Computed values

HZO (HfZrO4) (space group Pc, No. 7), Ti substitutional on Hf (Ti_Hf), net spin 1 μB at charge +1 and 0 μB at charge 0 by r2SCAN (remark: the same atoms are lower as another defect; one charge would lose its carrier to a band; the host also self-traps holes; from an extrapolated curve; such barriers missed their lab check, and real ones can be far lower) -> classical hole-capture energy barrier from the crossing of the configuration-coordinate curves, initial charge 0 0.26 eV, hole capture barrier from Marcus theory (initial charge state 0) 0.28 eV
Ru(C2H5)Cp(CO)2 adsorbed on Ru(0001) precovered with 7.5 CO per nm², 1.59 nm² cell by optB88-vdW//rev-vdW-DF2 (remark: the same calculation in rev-vdW-DF2 missed its lab check on clean surfaces) -> chemisorption or physisorption energy (negative if bound) -2.29 eV, adsorption energy penalty vs. the clean surface (positive = weaker binding) 0.35 eV
bare C54-TiSi2(001), C atom (bonded to 3 H and O) of intact adsorbed SiMe3(OMe), coverage 0.64 per nm² by r2SCAN+rVV10 (remark: the thin slab distorts; the surface is metastable, as it has a lower form; at best metastable, as a reacted form is lower; a bond of the surface opens) -> interatomic distance between bonded C and H atoms 1.09 angstrom, interatomic distance between bonded C and O atoms 1.46 angstrom, height along the surface normal, measured from the adsorbate-free slab's topmost heavy atom 2.7 angstrom
diffusion of the pair of substitutional As and a vacancy on Si sites along the Σ3 (112)[1-10] symmetric tilt grain boundary in diamond-cubic Si, charge 0 by DD-PBE0 (remark: not checked against measurements) -> segregation energy with respect to the identical defect in bulk silicon (negative = favourable) -0.76 eV
parallel WS2 bilayer whose stacking order changes from AbA BcB to AbA CaC as one layer slides over the other, under a vertical pressure of 8 GPa, sites lettered from the bottom, anions in capitals by optB86b-vdW (remark: not checked against measurements) -> maximum shear stress along the interlayer sliding path 1831 MPa
N_O defect near the interface between amorphous HfO2 and the amorphous InGaZn4O7 beneath it, 0.7 Å into the amorphous HfO2 from interface 2, at a site bonded to 3 Hf, Fermi level at the VBM of amorphous InGaZn4O7, against N2 molecules and O2 molecules by HISS (remark: one site in one model; not checked against measurements) -> formation energy of the 0 charge state 5.45 eV, formation energy of the -1 charge state 8.23 eV
amorphous SiO2 with a surface OH concentration of 4.1 per nm², reaction O-H* + O-Fe(iPr-amd)* → (O)2Fe* + HiPr-amd (later ligand exchange; following O-H* + Fe(iPr-amd)2 → O-Fe(iPr-amd)* + HiPr-amd; the grafted Fe is bonded to one O of the surface; iPr-amd = N,N'-diisopropylacetamidinato), 1.45 nm² cell by RPBE//r2SCAN+rVV10 (remark: not checked against measurements; one patch of a glass that a learned potential made) -> ΔE_rxn (separated products, best site found) 0.36 eV
the reaction Rh(CH2CHCH2)3* → Rh(CH2CHCH2)2(CH2CHCH)* + H* on Rh(211) precovered with 7.9 O per nm², 1.78 nm² cell by harmonic transition-state theory on rev-vdW-DF2 (remark: this method missed its lab check on clean surfaces' barriers; may be too fast, as any rise to the separated fragments isn't counted) -> lg(k_fwd/s⁻¹) at 200 °C 10.3, lg(k_fwd/s⁻¹) at 300 °C 10.8, lg(k_fwd/s⁻¹) at 400 °C 11.1, log10 of the probability of reaction per impinging gas molecule at 300 °C, provided the layer does not block it 0.0
vitreous Y2Si2O7, one He atom, at one cell's bottleneck, in a ring of 2 Y, 2 Si and 4 O atoms, centred 1.42 Å from the nearest atom of the undisturbed glass, closest contact He to O 2.04 Å by r2SCAN+rVV10 (remark: a learned potential made the glass; bonds of the glass change) -> length of the jump through the saddle point 4.0 angstrom, maximum host-atom displacement between the endpoints of the migration step 0.8 angstrom, energy barrier for that single jump from its higher-energy side at coarser settings 0.81 eV, barrier height of that single hop above the lower of its two minima, at coarser numerical settings 1.01 eV
OsAl (space group Pm-3m, No. 221), suspended (110)-oriented film, 1.48 nm in thickness,, 7 atomic layers, 300 K, current along [1-10] by RPBE on rescaled r2SCAN geometries (remark: not checked against measurements) -> conductance per unit width in the ballistic limit 17.7 G₀/nm, ballistic conductance normalised to cross-sectional area 0.915 ×10¹⁵ S/m², specific ballistic conductance (G/A) divided by its bulk value 0.686, σ/σ_bulk (same constant τ) 0.510
Pt2Al3 (space group P-3m1, No. 164), unsupported Ø 0.76 nm nanowire with [2-1-10] axial orientation, made, 12 atoms per repeat, as Al7Pt5 by RPBE on rescaled r2SCAN geometries -> N(E_F) 0.500 states/(eV atom)
B diffusion into the Al/Ru-terminated RuAl(110) surface, 1.3 B atoms/nm², from its most stable site up to 2.15 Å deep to that 2.15 to 4.3 Å deep by rev-vdW-DF2 + harmonic transition-state theory (remark: not checked against measurements) -> log10 k (k in s⁻¹) at 200 °C -2.6, log10 k (k in s⁻¹) at 300 °C 0.1, log10 k (k in s⁻¹) at 400 °C 2.1
a rearranged form of bare monoclinic ZrO2(001), after adsorbing 16.8 HF per nm², 1.07 nm² cell by r2SCAN+rVV10 (remark: a rebuilt layer, which a real surface needn't reach) -> shift of the vacuum level from the unmodified surface, relative to the potential deep in the slab -0.13 eV
an N vacancy near the interface of amorphous Al2O3 on amorphous Si3N4, 3.1 Å into the amorphous Si3N4 from interface 2, at a site bonded to 3 Si by HISS (remark: one site in one model; the carrier is trapped on other atoms nearby; not converged with the cell's size; the same calculation in HSE06 missed its lab check) -> effective electron correlation energy, U_eff, of the defect in charge state +2 -0.69 eV, effective electron correlation energy, U_eff, of the defect in charge state +1 3.40 eV
Nb4N3 (space group I4/mmm, No. 139), Ag substitutional on Nb (Ag_Nb), the lowest of the inequivalent sites, rich limits set by the pure elements or spontaneous vacancies, ignoring other compounds by r2SCAN (remark: not checked against measurements) -> heat of solution of bulk silver at the Nb-rich limit 3.23 eV, heat of solution of bulk silver at the N-rich limit 1.60 eV
AlP (F-43m) with S on 3.12% of the P sites (7.6×10²⁰ cm⁻³), periodic array of neutral dopants, at the undoped r2SCAN lattice, no spin-orbit coupling by LAK on r2SCAN geometries (remark: not checked against measurements) -> shift with doping of the lowest-lying state of the split conduction band minimum (CBM) -0.116 eV, spectral weight of the lowest CBM-derived level 32 %, dopant-induced shift of the second-lowest CBM sublevel -0.005 eV, fraction of conduction-band-edge spectral weight in the second lowest of the split levels 67 %